rev-vdW-DF2 run on Rh(hfac)(CO) adsorbed on Rh(211), hfac: hexafluoroacetylacetonate finished: shortest bond from adsorbate Rh to surface Rh = 2.63 Å, shortest bond from adsorbate C to surface Rh = 1.99 Å, shortest bond from adsorbate O to surface Rh = 2.01 Å, Rh-C bond length within the adsorbate = 1.99 Å, longest C-O bond length within the adsorbate = 1.32 Å, longest C-C bond length within the adsorbate = 1.55 Å